Simulation summary

lanthanum yttriate(001) [C2/m, no. 12], 22.9 Å thick film; DFT-HSE06; calculated energy band gap 4.7 eV
NaBiSSe(112̄0) [R3m, no. 160], 8.3 Å thick film; revPBE; ionization energy 4.8 eV
Li₂AgP(0001) [P6₃/mmc, no. 194], 3.8 Å thick film; DFT-PBEsol; E_vac − E_CBM 1.5 eV
Ga₂Sc₂P₃N [I4/mmm, no. 139]; DFT-PBE; volume 17 Å3/atom
PdNi₂(112̄0) [P3̄m1, no. 164], 3.9 Å thick film; DFT-PBEsol; mean nearest-neighbour distance 2.383 Å; extent of the slab's atomic coordinates along the surface normal 2.733 Å; separation of the closest pair of atoms 2.246 Å
ordered Zr₀.₅Ti₀.₅Si(010) [Pmc2₁, no. 26], 10.4 Å thick film; SevenNet-l3i5 (machine-learned potential); surface energy 2.0 J/m^2
ordered Cd₀.₅Hg₀.₅S, (11-20) film, approximately 8 Å thick, {110} in cubic notation, with selenium replacing the outermost sulfur; RPBE+D3; ionization energy 5.5 eV
Ga4AlP5 [R3m], (11-20) surface, 7.7 Å film; DFT-PBEsol; surface energy 0.9 J/m^2
CoNiSi₄ [R3̄m, no. 166], neutral Co vacancy, supercell size: 24 atoms; DFT-PBEsol; average nearest-neighbor outward relaxation at the defect site -0.044 Å; largest displacement of a host atom 0.123 Å
K₄CdAs₂ [R3̄m, no. 166]; DFT-PBEsol; B0 16 GPa
RbReO4 [C2/c], Tc substituting for Re, 1 in 4; AM05 (remark: doubtful: it includes the strain energy of another functional's geometry); substitution energy E_sub 1.0 eV
C15 NbCo2 [Fd-3m], neutral Nb-on-Co antisite, 24-atom cell; DFT-PBEsol (remark: doubtful); total magnetic moment per cell 0.031 Bohr magnetons
diamond cubic Si [Fd-3m], (001) surface, 13.7 Å film, hydrogen-capped; DFT-r2SCAN; calculated smallest direct gap 1.244 eV; vs measured: bulk Si (Fd-3m): smallest direct gap 3.4 eV (298 K, at Γ)
CsYCdN2 [P-4m2]; DFT-PBEsol; unit-cell edge length a 4.175 Å; c 6.874 Å; density ρ 5.021 g/cm^3; mean nearest-neighbour distance 2.491 Å; mean Cs–neighbor distance (6 nearest neighbors) 3.290 Å
ordered NiGe₀.₆₂₅Si₀.₃₇₅ [Pm, no. 6], Bi replacing Ge (site 5 of 5), substituted fraction x = 1/10; PET-OMat-S (machine-learned potential); substitution energy E_sub 1.6 eV
RbAuS(100) [Cmcm, no. 63], 9.9 Å thick film; PW91 (remark: doubtful: it includes the strain energy of another functional's geometry); surface energy 0.2 J/m^2